Computed values

Compound, Symmetry, Case, Functional, Remark, Result
"Pca2₁ Hf0.5Zr0.5O2 with 12.5% Al on cation sites, compensated by vacancies on 3.12% of O sites", -, "epitaxially strained to the (001) plane of the polar phase at 0% biaxial strain, in its own lowest-energy orientation, single Hf14Zr14Al4O62 SQS", r2SCAN+rVV10, not checked against measurements; a more distorted form of the stress-free polar phase is lower; the best-oriented polar phase is strongly distorted, energy referenced to the polar Pca21 film 0.0 meV per formula unit
gaseous HgI2 in the saturated vapor over solid HgI2, -, "layered structure, space group I41/amd, 8 formula units per primitive cell", r2SCAN+rVV10//rev-vdW-DF2, the same calculation in rev-vdW-DF2 missed its lab check on differences between like compounds; melting and decomposition are ignored, yi at T_sat(1 Torr) 1
amorphous In-Ga-Zn-O (In:Ga:Zn = 3:2:1), -, "O atom (bonded to 2 In and 2 Ga; to 1 In and 2 Ga without the defect; 2.37 Å from the defect) at interstitial H (charge -1; as H on metal; nearest metals Ga at 1.7 Å, Ga at 1.9 Å, Ga at 2.8 Å, Ga at 2.9 Å and In at 3.3 Å)", HSE06 on r2SCAN geometries, such values missed their lab check; a learned potential made the glass; usually not the lowest form at this charge, ¹⁷O C_Q -2.81 MHz
hexagonal BN, -, "boron-boron pair (B_N–B_N), at the measured lattice, charge +1, spin 1/2, about Cs symmetry, nucleus: B with 1 N at 1.33 Å and 2 B at 1.56 to 1.57 Å, 1.56 Å from the atom with the most spin", HSE06, in a test radical the isotropic part was over 25% off the all-electron value, boron-11 hyperfine tensor eigenvalue closest to zero 3.71 MHz; intermediate-magnitude principal value of the ¹¹B hyperfine tensor -13.1 MHz; principal ¹¹B hyperfine coupling constant with the largest absolute value -16.3 MHz; core polarisation term of the ¹¹B isotropic HFCC -8.45 MHz
bond-breaking step CH3CH2I* → CH3CHI* + hydrogen adatom on rhodium (111) with a preadsorbed CH2CHCH2 density of 3.0 nm⁻², -, simulation cell of 1.01 nm² in the surface plane, harmonic transition-state theory on rev-vdW-DF2, "this method missed its lab check on clean surfaces' barriers; the layer rearranges into a higher form than its reference, and a lower one may exist; an adsorbed state may be short-lived; the barrier may be too high, as the path starts above the reactants' lowest state", "log10 kb (s⁻¹ per site, unit coverages) at 300 °C 7.6"
organosilicate glass (SiCOH) with one methyl group to three Si (modelled as Si30C10O55H30), -, "reaction Si-CH3 + H2S → Si-SH + CH4 of one molecule with one Si-CH3 bond, at one 1.84 Å bond picked for a low transition state, with the attacked Si bonded to 3 O and 1 C, and the leaving C to 3 H and 1 Si at angles of 111°, 111° and 111° to the bond", r2SCAN+rVV10, not checked against measurements; the glass is a bond-switching model, ΔE(free molecule + empty glass → pre-reaction complex) -0.39 eV
"Ir_3 cluster on α-cristobalite SiO2(101) (2.4 OSiMe3/nm², 2.4 OH/nm²)", -, minimum-energy surface-parallel geometry, r2SCAN+rVV10, may include a change of the surface itself; an atom lies within the surface; the flat form isn't level, qB(cluster) 0.01 e
reaction NO* → N* + O* on Al/Cu-terminated θ-CuAl2(101), -, -, rev-vdW-DF2, this method missed its lab check, forward activation barrier from the adsorbed reactant 0.06 eV
4H-SiC, -, "chlorine-phosphorus pair (Cl_C–P_Si), 4H polytype, charge -1, spin 1/2, on the hexagonal site of C and the quasi-cubic site of Si, about C1 symmetry, nucleus: P with 3 C at 1.80 to 1.81 Å and 3 Si at 2.47 to 2.48 Å, part of the defect, 4.19 Å from the atom with the most spin", PBEsol on HSE06 geometries, "rough, as it's sensitive to the k-mesh; the isotropic part lacks core polarization; in a test radical the isotropic part was over 25% off the all-electron value", isotropic hfcc a(³¹P) 2.64 MHz; dipolar ³¹P hyperfine coupling T (A∥ = A_iso + 2T) 2.77 MHz
solid C24H43O5Sb (SMILES CC[O][Sb]12([O]C(C(C)(C)C)=CC(C(C)(C)C)=[O+]1)[O]C(C(C)(C)C)=C[C-](C(C)(C)C)[O]2), -, "molecular crystal, sp. gr. C2/c, Z_prim = 4, one ordered configuration of the disordered crystal", PBE0-D4//rev-vdW-DF2, the same calculation in rev-vdW-DF2 missed its lab check on differences between like compounds, magnitude of the static lattice energy (vibrations neglected) 124.0 kJ mol⁻¹; ΔH_sub(298 K) estimated as ΔE_static − 2RT 119.0 kJ mol⁻¹; D4 contribution to ΔE_sub (static) 152.4 kJ mol⁻¹
"ZrO2 (polar orthorhombic, No. 29) doped with Y and Nb on 6.25% and 6.25% of the cation sites respectively", -, "epitaxially strained to the (001) plane of the polar phase at +2% biaxial strain, in its own lowest-energy orientation, single Zr28Y2Nb2O64 SQS", r2SCAN, not checked against measurements, energy referenced to the polar Pca21 film -10.5 meV per formula unit
m-HfO2, -, "lanthanum-lithium pair (La_Hf–Li_i), charge +2, spin 1, about C1 symmetry, nucleus: O with 1 O at 2.10 Å and 4 Hf at 2.17 to 2.49 Å, 4.81 Å from the atom with the most spin", PBEsol on HSE06 geometries, -, isotropic ¹⁷O HFCC -24.4 MHz; electron–nuclear dipolar coupling constant T for ¹⁷O (A∥ = A_iso + 2T) -31.3 MHz; ¹⁷O quadrupole coupling constant -5.53 MHz; N↑ − N↓ in the atom's Voronoi cell 0.394 electrons
"H/Si(100)-(2×1) (1 H per dimer atom, then H → I at 1.7 nm⁻²)", -, "recoil ejection of SiI from the surface, whole SiI group kicked along the outward surface normal, 3 Si–Si bonds to the surface, group's Si atom 2.28 Å below the topmost atom, 1.18 nm² cell, 0 K", r2SCAN molecular dynamics, not checked against measurements; it's so stretched that it may come apart, estimated final outward KE of escaped SiI following a recoil of 34.86 eV 24.43 eV
alpha-Al2O3, R-3c, "Ca on Al's site next to Si on Al's site, charge +1, spin 1/2, about C1 symmetry, nucleus: Al with 6 O at 1.80 to 2.01 Å, 2.0 Å from the atom with the most spin", DD-PBE0 on HSE06 geometries, -, ²⁷Al CQ -4.48 MHz; N↑ − N↓ in the atom's Voronoi cell -0.008 electrons
Al3Li, Pm-3m, interstitial N next to a vacancy of Li, PBEsol, not checked against measurements; may not be converged with the cell's size, "relative formation energy of N (most stable site = 0) under extreme Al-rich conditions, at which a native defect forms at no energy cost 0.63 eV; relative formation energy of N (most stable site = 0) under extreme Li-rich conditions, at which a native defect forms at no energy cost 0.97 eV; defect formation energy relative to the lowest-energy N site, with chemical potentials halfway between their extremes 0.80 eV"
amorphous Al2O3 on amorphous In3GaZn2O8, -, Ga atom (bonded to 3 O at 1.83 to 1.90 Å and 1 N at 1.91 Å; bonded to the added N; 0.4 Å into the amorphous In3GaZn2O8 from the interface) at an O vacancy with added NH (charge 0; 1.1 Å into the amorphous In3GaZn2O8 from the interface) in a stack, r2SCAN ΔSCF on HSE06 geometries, atoms' shifts narrowly missed their lab check; one small model of the interface, Ga 2p binding energy shift with respect to the same atom without the defect -0.25 eV
amorphous In-Zn mixed oxide with a molar In-to-Zn ratio of 1:2, -, "Zn atom (bonded to 4 O; 2.61 Å from the defect) at interstitial H (charge +1; as a hydroxyl; nearest metals Zn at 2.4 Å, Zn at 2.5 Å, Zn at 2.6 Å, In at 2.7 Å and Zn at 3.0 Å)", r2SCAN, "not checked against measurements; a learned potential made the glass; without the cell's charged background, about 0.2 eV higher per unit of positive charge; with the core hole its sign may differ", initial-state Zn 1s core-level binding energy shift relative to the Zn average in the defect-free film 0.18 eV; initial-state ΔBE(Zn 1s) vs. the same atom without the defect 0.15 eV
atomic H adsorbed on Ru/Si-terminated CsCl-type RuSi(110) precovered with 6.2 N per nm², -, simulation cell of 0.97 nm² in the surface plane, rev-vdW-DF2, the surface itself rearranges, adsorbate net charge from Bader charge analysis -0.13 e; change in work function due to adsorption 0.01 eV; highest harmonic wavenumber of the adsorbate 1813 cm⁻¹
amorphous In-Ga-Zn-O (In:Ga:Zn = 1:4:1), -, "In atom (bonded to 6 O; 3.26 Å from the defect) at interstitial H (charge -1; as H on metal; nearest metals Zn at 1.7 Å, Zn at 1.7 Å, Ga at 2.6 Å, Ga at 3.1 Å and In at 3.3 Å)", LAK on r2SCAN geometries, "such values missed their lab check, which had only other elements; a learned potential made the glass; usually not the lowest form at this charge", ¹¹⁵In nuclear quadrupole coupling constant (C_Q) -134 MHz
reaction Ni(CH2CHCH2)(Cp)* → Ni(CH2CHCH2)* + (Cp)* on Ni-terminated δ-Ni2Si(100) (axes b < a < c) precovered with 13.4 Si per nm², -, simulation cell of 1.05 nm² in the surface plane, harmonic transition-state theory on optB88-vdW//rev-vdW-DF2, "the same calculation in rev-vdW-DF2 missed its lab check on clean surfaces' barriers; the surface itself rearranges; DFT didn't follow the whole path; may be too fast, as any rise to the separated fragments isn't counted", log10 of the forward rate constant in s⁻¹ at 200 °C 7.7; log10 of the forward rate constant in s⁻¹ at 300 °C 8.6; log10 of the forward rate constant in s⁻¹ at 400 °C 9.3
an N dangling bond (backed by two Ga and one Al) with S in place of the N near the interface of SiO2 on the polar faces of Al0.25Ga0.75N, -, "1.1 Å into the Al0.25Ga0.75N from interface 2, the N face, (000-1), of Al0.25Ga0.75N against SiO2", r2SCAN, one site in one model; shallow levels aren't counted, stable charge state for EF from EV to EC in Al0.25Ga0.75N 0.00 e
amorphous LaAlO3, -, "one Ne atom, at one cell's bottleneck, in a ring of 1 Al, 3 La and 4 O atoms, centred 1.68 Å from the nearest atom of the undisturbed glass, closest contact Ne to O 2.40 Å", r2SCAN+rVV10, not checked against measurements; a learned potential made the glass; bonds of the glass change; a structure isn't fully relaxed; a lower site may be missing, Ea for diffusion (highest transition state on the easiest route through the glass vs. the most stable site) 1.27 eV
"hydroxylated rutile SnO2(110), with 4.7 terminal OH and 4.7 bridging OH per nm²", -, "reaction O-H* + SiH3(NiPr2) → O-SiH3* + HNiPr2 (first ligand exchange), 1.29 nm² cell", HSE06-D3(BJ)//r2SCAN+rVV10, not checked against measurements; sensitive to the slab's thickness, E_ads of the unreacted molecule (negative = bound) -0.66 eV
cubic C, "Fd-3m, no. 227", "magnesium-oxygen pair (Mg_C–O_C), charge +2, spin 1, about C3v symmetry, nucleus: O with 3 C at 1.58 Å and 1 Mg at 1.77 Å, part of the defect, 3.03 Å from the atom with the most spin", r2SCAN on HSE06 geometries, in a test radical the isotropic part was over 25% off the all-electron value, isotropic ¹⁷O HFCC 9.77 MHz; electron–nuclear dipolar coupling constant T for ¹⁷O (A∥ = A_iso + 2T) 0.17 MHz
bare bixbyite In2O3(111), -, "surface O atom (bonded to 3 In, and to Si of the adsorbate; 0.2 Å above the adsorbate-free surface's top heavy atom) beside reacted SiF4 (split into F3Si (on O) and F (on In)), coverage 0.56 per nm²", HSE06 ΔSCF on r2SCAN+rVV10 geometries, "its lab check passed, but had no case like this; other products may be lower", "O 1s binding energy (referenced to the vacuum level of the adsorbate-free surface, calibrated to one measured line) 536.75 eV; O 1s binding energy shift relative to the substrate peak 1.85 eV"
amorphous In-Ga-Zn-O (In:Ga:Zn = 2:3:1), -, "Ga atom (bonded to 4 O at 1.83 to 1.86 Å) (the highest in coupling of 3 such), no defects, quench #7", r2SCAN, "such values missed their lab check; a learned potential made the glass; the sign means little, as η is near 1", ⁷¹Ga quadrupolar coupling constant C_Q 15.4 MHz; asymmetry parameter η of the electric field gradient tensor 0.96
cubic ZnSe, -, "lithium-vacancy pair (Li_Zn–Vac_Se), -1 charge state, C_3v configuration", r2SCAN, the structure may be metastable in r2SCAN, "average Li–Se bond length (3 bonds of the defect Li, 64-site supercell, single k-point) 2.481 angstrom; total spin magnetic moment 0 μ_B"
polar orthorhombic (Pca21) ZrO2 with uncompensated vacancies on 1.56% of the O sites, -, "clamped to the polar phase's (001) plane at -2% biaxial strain, in its own lowest orientation, Zr32O63 cell", HSE06 on r2SCAN+rVV10 geometries, not checked against measurements, energy referenced to the polar Pca21 film -18.1 meV per formula unit
magnesium segregated at the Mo(110)∥N-terminated wz-AlN(000-1) coincidence interface, -, "1 solute per 0.84 nm², 6:5 surface unit cell match, twist angle 19.5°, AlN strain 1.4% and -0.6%", r2SCAN, "not checked against measurements; an idealized interface, with no sites tried inside the AlN; includes a transfer of charge that parted faces wouldn't have", "surface segregation energy E_seg^surf relative to substitution in bulk Mo, solute on the AlN fracture surface (negative if bound) -4.64 eV"
amorphous Ga-Zn oxide (Ga:Zn = 2:1), -, "Ga atom (bonded to 5 O at 1.84 to 2.00 Å), defect-free, quenched sample 4", r2SCAN, such values missed their lab check; a learned potential made the glass, ⁷¹Ga quadrupolar coupling constant C_Q 4.9 MHz; asymmetry parameter η of the electric field gradient tensor 0.79
Ta2N, P-3m1, "free-standing 1.47 nm thick (0001) film, 9 atomic layers, both faces Ta-terminated and cut 1.26 Å above the next N layer, 300 K, current along [1-100]", r2SCAN, not checked against measurements, width-normalized ballistic conductance at ΔEF = -0.2 eV 8.31 G₀/nm; width-normalized ballistic conductance at ΔEF = -0.1 eV 8.23 G₀/nm; width-normalized ballistic conductance at ΔEF = +0.1 eV 9.65 G₀/nm; width-normalized ballistic conductance at ΔEF = +0.2 eV 12.0 G₀/nm
amorphous In-Ga-Zn-O (In:Ga:Zn = 10:1:1), -, "O atom (bonded to 2 In, 1 Ga and 1 Zn; to 3 In and 1 Ga without the defect; 3.86 Å from the defect) at interstitial H (charge -1; as a hydroxyl; nearest metals Zn at 2.5 Å, In at 2.6 Å, In at 2.8 Å, In at 2.9 Å and In at 3.3 Å)", r2SCAN, "such values missed their lab check; a learned potential made the glass; it may ionize in a larger cell; metals trap two of the electrons, and in HSE06 such forms are almost never as stable as charge +1", ¹⁷O C_Q 3.66 MHz; asymmetry parameter η of the electric field gradient tensor 0.89